Computed values

Crystal, System, Functional, Remark, net charge on O from ground-state IAO population analysis [e]
Si(001)–SiO2 interface, O atom (bonded to 1 Si at 1.55 Å; 2.9 Å from the defect's centre; 3.7 Å into the amorphous SiO2 from the interface) at a Si dangling bond (backed by three O) with added O (charge -1; 3.0 Å into the amorphous SiO2 from the interface) in a stack, HSE06 hybrid DFT, one small model of the interface; a bond of the stack has broken, -0.99
HfO2/nitrided SiO2 on Si(001), O atom (bonded to 2 Si at 1.62 to 1.63 Å with an angle of 123°; 2.1 Å into the amorphous SiO2 from the Si/SiO2 interface at the channel's upper face) in a stack, HSE06 hybrid DFT, one small model of the interface, -0.93
model 2 of SiO2 on polar 4H-SiC surfaces, O atom (bonded to 2 Si at 1.60 to 1.64 Å with an angle of 129°; 0.8 Å into the amorphous SiO2 from the interface at the Si face (0001) of 4H-SiC) in a stack, HSE06 hybrid DFT, one small model of the interface, -0.89